Computed values

RPBE//rev-vdW-DF2 run on cyclo[CH(SiCl3)CHCHCHCH](ads) → Cp(ads) + SiCl3(ads) on C54-TiSi2(131) with Si/Ti termination (a < b < c setting) (remark: not checked against measurements) finished: reaction energy with each species adsorbed separately = -2.03 eV
r²SCAN+rVV10//rev-vdW-DF2 run on CH3CH2CH3* → CH3CH2CH2* + H* on the Si-terminated Mo5Si3(110) surface (remark: not checked against measurements) finished: reaction energy with each species adsorbed separately = -0.32 eV
rev-vdW-DF2 run on surface reaction HCOOH(ads) → COOH(ads) + H(ads) on Ir(111) precovered with 1.2 ethylcyclopentadienyl groups per nm², 1.61 nm² cell (remark: not checked against measurements) finished: reaction energy with each species adsorbed separately = -0.73 eV
optB88-vdW//rev-vdW-DF2 run on CH3CH2I* → CH3CHI* + H* step on the (0001) facet of Ru precovered with 0.6 p-cymene per nm², 1.59 nm² cell, cymene: p-cymene (remark: not checked against measurements) finished: reaction energy with each species adsorbed separately = 1.57 eV